{"compound": "a-InGaZnO4 (6.9 OH/nm²)", "system": "reaction OH* + BuSH → SBu* + H2O (BuSH = butanethiol), 1.16 nm² cell", "method": "r2SCAN+rVV10", "remark": "one patch of a glass that a learned potential made; the slab has a lower form", "length of the new Ga-S bond in the product [Å]": 2.77}